compound; space group; system; method; remark; result
γ-LiAlO2; -; (001) surface, 9.4 Å film; WC; -; conduction band minimum below the vacuum level 2.55 eV
ordered In0.5Ga0.5N; P-4m2, no. 115; -; GFN1-xTB (tight binding); -; V/N 14.8 Å³ per atom
LaAu; Cmcm, no. 63; Li_Au defect, under -0.5% of biaxial strain in the (001) plane, 1 in 12; PET-MAD-S 1.6 (machine-learned potential); -; substitution energy E_sub 1.69 eV
WPt; Pmma; (001) surface, 15.0 Å film; r2SCAN; -; vacuum work function 5.21 eV
Y2O3; P-42_1c, no. 114; (001) surface, 5.9 Å film; optB88-vdW; -; ionisation energy 4.14 eV
AlAg; P4/mmm, no. 123; neutral V_Ag defect (next to 8 Ag and 4 Al), 24-atom cell; r2SCAN; -; "mean radial shift ⟨Δr⟩ of the defect's first neighbours (negative if inward) -0.031 Å; maximum host-atom displacement Δr_max 0.072 Å"
GaAl2; C2/m; (100) surface, 14.1 Å film; PBE; doubtful: it includes the strain energy of another functional's geometry; γ_surf 0.59 J m⁻²
TaNb2CN2; Imm2, no. 44; (010) surface, 6.6 Å film; PBE; -; γ_surf 1.50 J m⁻²